Simulation summary

crystal	case	theory	remark	result
a-InGaZnO<sub>4</sub> surface at a coverage of 6.9 OH/nm²	band of the Ga-C stretch of CH3 bonded to Ga (one mode per cell) at the reacting site after the step O-GaMe2* + H2O → O-GaMe(OH)* + CH4 (earlier: GaMe3 binds at O-H and loses Me as CH4), 1.2 nm² surface cell	DFT (PBEsol)	one small patch, and a learned potential made the glass; the product may have lower forms	average length of the stretching bonds 1.932 Å
α-cristobalite SiO2(101) with 4.9 single silanols per nm²	band of the Si-O stretch of OH bonded to Si (mixed with the bend of OH bonded to Si; motion of the slab's own bonds; the lower in wavenumber of 2 such; 2 modes per cell) at the reacting site before the step O-H* + Ir(MeCp)(chd) → O-Ir(chd)* + MeCpH (chd = 1,3-cyclohexadiene), 1.6 nm² cell	rev-vdW-DF2	-	average length of the stretching bonds 1.645 Å
GaN(10-10) slab with a single H adsorbed on every top-layer N and a single NH<sub>2</sub> on every top-layer Ga	band of the antisymmetric Ga-N stretch of NH bonded to three Ga (mixed with the Ga-N stretch of NH2 bonded to Ga; 11 modes per cell), 1.0 nm² surface cell	rev-vdW-DF2	-	average length of the stretching bonds 1.954 Å
otherwise H-covered Si(111)	band of the Ge-H stretch of GeH bonded to three Si (one mode per cell) at the reacting site before the step Cl* + H* → HCl(g) (at two neighbouring top atoms (Ge-Cl and Ge-H)), 1.2 nm² cell	DFT (PBEsol)	-	average length of the stretching bonds 1.546 Å
bare molybdenum (110) substrate	band of the symmetric Ru-C stretch of CH2 bonded to C and Ru (one mode per cell) at the reacting site after the step Ru(dmbd)(CO)3 → Ru(dmbd)(CO)2* + CO* (dmbd = 2,3-dimethylbutadiene), 1.1 nm² surface cell	rev-vdW-DF2	the product may have lower forms	average length of the stretching bonds 2.189 Å
hydroxylated (0001) surface of hexagonal La<sub>2</sub>O<sub>3</sub> with 10.0 OH groups per square nanometer	band of the antisymmetric C-H stretch of CH3 bonded to Si (6 modes per cell) at the reacting site after the step O-H* + SiMe3(NMe2) → O-SiMe3* + HNMe2, 1.2 nm² surface cell	r2SCAN+rVV10	one of several forms of this termination; the product may have lower forms	average length of the stretching bonds 1.096 Å; Cartesian interatomic force constant along the bond 29.7 eV/Å²
AlN(10-10) slab with a single H adsorbed on every top-layer N and a single NH<sub>2</sub> on every top-layer Al	band of the C-C stretch of CH3 bonded to C (mixed with the N-C stretch of CH2 bonded to C and N; rock of CH3 bonded to C; the lower in wavenumber of 2 such; 3 modes per cell) at the reacting site after the step N-H* + Hf(NEtMe)4 → N-Hf(NEtMe)3* + HNEtMe, 0.9 nm² surface cell	rev-vdW-DF2	the product may have lower forms	average length of the stretching bonds 1.532 Å
hydroxylated monoclinic HfO<sub>2</sub>(001) (bridging OH density 7.6 nm⁻²)	band of the antisymmetric Hf-O stretch of O bonded to three Hf (mixed with the bend of OH bonded to two Hf; the highest in wavenumber of 3 such; one mode per cell) at the reacting site after the step O-H* + O-HfCl3* → (O)2HfCl2* + HCl (earlier: HfCl4 binds at O-H and loses Cl as HCl; one surface proton had also moved), 1.1 nm² surface cell	DFT (PBEsol)	the product may have lower forms	average length of the stretching bonds 1.986 Å
fully passivated Ge(100)-2×1 with one OH on each dimer atom along one side of the row and one H on each along the other	band of the Ge-O stretch of OH bonded to Ge (4 modes per cell) at the reacting site before the step O-H* + SiMe3(NMe2) → O-SiMe3* + HNMe2, 1.3 nm² surface cell	r2SCAN+rVV10	-	average length of the stretching bonds 1.808 Å; Cartesian interatomic force constant along the bond 18.8 eV/Å²
bare tungsten (110) substrate	band of the Si-C stretch of CH3 bonded to Si (one mode per cell) at the reacting site after the step SiMe3(NMe2) → SiMe3* + NMe2*, 1.1 nm² surface cell	DFT (PBEsol)	the product may have lower forms	average length of the stretching bonds 1.903 Å
bare ruthenium (0001) substrate	band of the Ru-C stretch of C bonded to O and Ru (one mode per cell) at the reacting site after the step W(CO)6 → W(CO)5* + CO*, 1.0 nm² surface cell	DFT (PBEsol)	the product may have lower forms	average length of the stretching bonds 1.880 Å
hydroxylated α-Al2O3(0001), with 15.3 bridging OH per nm²	band of the C-H stretch of CH2 bonded to two C (the higher in wavenumber of 2 such; one mode per cell) at the reacting site after the step Ru(chd)(CO)3 → Ru(chd)(CO)2* + CO (chd = 1,3-cyclohexadiene), 1.4 nm² cell	rev-vdW-DF2	the product may have lower forms	average length of the stretching bonds 1.103 Å
β-Si<sub>3</sub>N<sub>4</sub>(0001) covered with NH<sub>2</sub> (6.0 nm⁻²) and NH (6.0 nm⁻²)	band of the antisymmetric N-H stretch of hydrogen-bonded NH2 bonded to Si (mixed with the antisymmetric N-H stretch of weakly hydrogen-bonded NH2 bonded to Si; one mode per cell) at the reacting site after the step Ru(dmbd)(CO)3 → Ru(dmbd)(CO)2* + CO (dmbd = 2,3-dimethylbutadiene), 1.5 nm² surface cell	rev-vdW-DF2	the product may have lower forms	average length of the stretching bonds 1.018 Å
OH/4H-SiC(0001) (1 ML, Si on-top sites)	band of the antisymmetric Hf-N stretch of N bonded to two C and Hf (mixed with the skeletal bend at N bonded to two C and Hf; rock of CH3 bonded to N; one mode per cell) at the reacting site after the step O-H* + Hf(NMe2)4 → O-Hf(NMe2)3* + HNMe2, 1.0 nm² surface cell	rev-vdW-DF2	an idealized termination; the product may have lower forms	average length of the stretching bonds 2.081 Å
clean β-Ga<sub>2</sub>O<sub>3</sub>(010) surface	band of the symmetric C-H stretch of CH3 bonded to N (2 modes per cell) at the reacting site after the step SiMe3(NMe2) → SiMe3* + NMe2*, 1.4 nm² surface cell	r2SCAN+rVV10	the product may have lower forms	average length of the stretching bonds 1.095 Å; Cartesian interatomic force constant along the bond 29.1 eV/Å²
bare GaAs(110)	band of the As-Si stretch of Si bonded to As and three C (one mode per cell) at the reacting site after the step SiMe3(NMe2) → SiMe3* + NMe2*, 1.4 nm² surface cell	r2SCAN+rVV10	the product may have lower forms	average length of the stretching bonds 2.382 Å; Cartesian interatomic force constant along the bond 7.0 eV/Å²; weight of the assigned motion in the band 68 %